First-principles data

slab model of the tetragonal HfO2 (110) surface (P42/nmc, free-standing, 8 cation layers), indices for (a, b, c) = (3.6, 3.6, 5.2) Å, 2 H2O(ads) per 26 Å² on each side; r2SCAN+rVV10 (remark: not checked against measurements); E_rel of the parent crystal (reference: bulk monoclinic P21/c) 127.8 meV per cation
low-density a-InGaZnO4 model with ρ = 5.53 g·cm⁻³, O atom (neighbours Zn at 1.93 Å (which has 4 O), In at 2.05 Å (4 O), In at 2.21 Å (5 O), In at 2.59 Å (5 O); 3.42 Å from the defect) at an O vacancy holding one H (charge +1; as H on metal; the missing O was bonded to 2 In and 1 Ga; nearest metals In at 2.1 Å, In at 2.2 Å, Ga at 2.9 Å, Zn at 3.8 Å and Zn at 4.1 Å); HSE06 on r2SCAN geometries (remark: such values missed their lab check; a learned potential made the glass); ¹⁷O quadrupole coupling C_Q (eQV_zz/h) 4.24 MHz; asymmetry ηQ of the quadrupole coupling tensor 0.19
a-InGaZnO (In:Ga:Zn = 3:1:1) with one O atom replaced by F, parent site O, CN = 3: Ga 1.83 Å, In 2.07 Å, In 2.20 Å, Fermi level: CBM, references: ½F2, ½O2; HSE06 (remark: a learned potential made the glass; not checked against measurements; one site in one model; includes a lasting rearrangement of the glass); formation energy in charge state -1 1.42 eV
free pair of neutral yttrium and thallium atoms, lowest state found, head-on (180° c.m. scattering), c.m. energies; scalar-relativistic MP2 (remark: not checked against measurements; lacks spin-orbit coupling, which matters here); apsis of the collision at 10 eV 1.855 Å; apsis of the collision at 30 eV 1.565 Å; apsis of the collision at 100 eV 1.245 Å
O4SiZr (I41/amd), substitutional Gd impurity at the Zr site (GdZr); r2SCAN; Q_Bader(Gd), q = -1 2.27 e
otherwise H-covered Si(110), band of the bend of SiH bonded to three Si (4 modes per cell) at the reacting site before the step Cl* + H* → HCl(g) (at two bonded surface atoms (Ge-Cl and Ge-H)), 1.3 nm² cell; r2SCAN+rVV10 (remark: not checked against measurements; this method's intensities are noisy on Si and Ge, and weak ones by twofold or more); per-cell infrared absorption intensity for light polarized normal to the surface 1.3 km/mol
amorphous Ga-Zn oxide (Ga:Zn = 1:5), O atom (bonded to 1 Ga and 2 Zn; 3.35 Å from the defect) at interstitial H (charge -1; as a hydroxyl; nearest metals Zn at 2.3 Å, Zn at 2.4 Å, Ga at 2.5 Å, Zn at 2.5 Å and Zn at 2.6 Å); r2SCAN (remark: such values missed their lab check; a learned potential made the glass; it may ionize in a larger cell; metals trap two of the electrons, and in HSE06 such forms are almost never as stable as charge +1; includes a lasting rearrangement of the glass; the sign means little, as η is near 1); ¹⁷O quadrupole coupling C_Q (eQV_zz/h) 3.50 MHz; asymmetry ηQ of the quadrupole coupling tensor 0.97
amorphous In-Ga-Zn oxide (In:Ga:Zn = 5:1:3), O atom (bonded to 2 In and 1 Ga; 1.71 Å from the defect) at interstitial H (charge +1; as a hydroxyl; nearest metals Zn at 2.3 Å, Zn at 2.6 Å, In at 2.6 Å, In at 2.6 Å and Ga at 2.8 Å); HSE06 on r2SCAN geometries (remark: such values missed their lab check; a learned potential made the glass); ¹⁷O quadrupole coupling C_Q (eQV_zz/h) 3.52 MHz
β-Si3N4 (P63/m), Cr on Si's site, charge 0, spin 1, about Cs symmetry, nucleus: Si with 4 N at 1.73 to 1.74 Å, 2.98 Å from the atom with the most spin; DD-PBE0 on HSE06 geometries (remark: the isotropic part lacks core polarization); ²⁹Si isotropic hyperfine coupling constant -10.3 MHz; b(²⁹Si) (A∥ = a + 2b) -1.00 MHz
Mo(110) (clean surface), reaction MoOCl4 → MoCl4* + O* at a full inhibitor layer of acetylacetone (enol) (bound by Hacac → C5H7O2* + ½ H2; 3.3 per nm²), simulation cell cross-section 1.54 nm²; r2SCAN+rVV10 (remark: not checked against measurements; other bonds change too; the inhibitors move aside, over an unknown barrier); E(adsorbed products) − E(separated reactants) -1.61 eV
SiMe3Cl adsorbed on α-cristobalite SiO2(101) with 2.4 OSiMe3 and 2.4 OH per nm², molecular adsorbate, areal density 0.61 nm⁻²; HSE06-D3//r2SCAN+rVV10 (remark: not checked against measurements; one of several forms of this termination); energy of adsorption, negative when adsorption is favorable -0.47 eV
Mg_In with added H near the a-HfO2/a-In2O3 interface, 3.0 Å deep in a-In2O3, measured from interface 1; HSE06 (remark: one site in one model; this method missed its lab check); isotropic HFCC (17O) of the atom with the largest spin population, charge state +1 -45.4 MHz